DFT results

HSE06 predicts that BaAg2SiSe4 (I222, No. 23) has a net spin moment of 0.00 μB per atom.

r2SCAN+rVV10 gives ZrZn (R-3m) a net spin moment of 0.10 μB per atom.

PBE+U predicts that Ni5O8 (R-3m) has a net spin moment of 0.00 μB per atom.

r2SCAN predicts that Ca2Pd7Zn10 (R3m) has a net spin moment of 0.00 μB per atom.

PBEsol gives Rb8Pd3Sb8 (C2/m) a net spin moment of 0.00 μB per atom.

PBEsol gives Ti5Se8 (P-3m1, No. 164) a net spin moment of 0.06 μB per atom.

r2SCAN+rVV10 predicts that TlFrI2Br2 (C2/c, No. 15) has a net spin moment of 0.00 μB per atom.

r2SCAN+U predicts that Fe2OF4 (Cc, No. 9) has a net spin moment of 0.00 μB per atom.

r2SCAN+U gives Ti3FeNaO8 (Cm, No. 8) a net spin moment of 0.00 μB per atom.

r2SCAN+rVV10 gives MnCd2MgTe4 (Pnma, No. 62) a net spin moment of 0.00 μB per atom.

r2SCAN gives Bi2AgNaS4 (P2/m, No. 10) a net spin moment of 0.00 μB per atom.

r2SCAN predicts that Sb2O3 (Pccn) has a net spin moment of 0.00 μB per atom.

PBE predicts that Nb2CrO6 (P4_2/mnm, No. 136) has a net spin moment of 0.00 μB per atom.

r2SCAN+rVV10 predicts that gadolinium fluorosulfide (P4/nmm, No. 129) has a net spin moment of 2.33 μB per atom.

r2SCAN predicts that Hg5Tl2Te6 (C2/c, No. 15) has a net spin moment of 0.00 μB per atom.

PBE predicts that AlBeK3S4 (C2, No. 5) has a net spin moment of 0.00 μB per atom.

r2SCAN predicts that Lu3O4I (Cmcm, No. 63) has a net spin moment of 0.00 μB per atom.

r2SCAN+rVV10 gives GdBa2NaTe4 (I4/mmm, No. 139) a net spin moment of 0.00 μB per atom.

PBE gives CaRb2XeO6 (Fm-3m, No. 225) a net spin moment of 0.00 μB per atom.

r2SCAN+rVV10 predicts that BiSrCs (P-62m, No. 189) has a net spin moment of 0.00 μB per atom.

r2SCAN+rVV10 gives CsPTeO6 (P312, No. 149) a net spin moment of 0.00 μB per atom.

r2SCAN+U+rVV10 predicts that NbMnCl6 (P312, No. 149) (remark: the magnetic order is undecided) has a net spin moment of 0.50 μB per atom.

r2SCAN+rVV10 gives TlCl (P63/mmc) a net spin moment of 0.00 μB per atom.

r2SCAN+rVV10 gives Rb2CsI2Br (I4/mmm, No. 139) a net spin moment of 0.00 μB per atom.

r2SCAN predicts that Ba2InO3Cl (P4/nmm) has a net spin moment of 0.00 μB per atom.

r2SCAN predicts that Os3Ta3SiB2 (P-62m, No. 189) has a net spin moment of 0.00 μB per atom.

HSEsol predicts that KCu3S2 (P-3m1) has a net spin moment of 0.00 μB per atom.

r2SCAN predicts that SrNaP (P6_3/mmc, No. 194) has a net spin moment of 0.00 μB per atom.

PBE predicts that GaTiIr2 (Fm-3m, No. 225) has a net spin moment of 0.00 μB per atom.

r2SCAN+rVV10 predicts that Ag2MgGd (Fm-3m, No. 225) (remark: the magnetic order is undecided) has a net spin moment of 0.00 μB per atom.

PBE gives K2ZrS3 (Cmc21) a net spin moment of 0.00 μB per atom.

PBE gives SnPdPu (P-62m, No. 189) a net spin moment of 0.00 μB per atom.